First-principles data

Compound & Case & Method & Remark & +2/0 CTL referenced to the VBM of amorphous In₃GaZn₂O₈ [eV] \\
\hline
O-vacancy defect near the interface of an amorphous HfO₂ film on amorphous In₃GaZn₂O₈ & 4.0 Å into the amorphous In3GaZn2O8 from interface 1, at a site bonded to 3 In + 1 Zn & HISS & one site in one model; the glass itself may hold the carrier; the defect moves or rebonds away from this site; not converged with the cell's size; a lower structure may be missing; the same calculation in HSE06 missed its lab check & 3.13 \\
O-vacancy defect near the interface of an amorphous Al₂O₃ film on amorphous In₃GaZn₂O₈ & 6.7 Å into the amorphous In3GaZn2O8 from interface 2, at a site bonded to 4 In & HISS & one site in one model; one charge is only metastable; the glass itself may hold the carrier; the defect moves or rebonds away from this site; not converged with the cell's size; a lower structure may be missing; the same calculation in HSE06 missed its lab check & 3.55 \\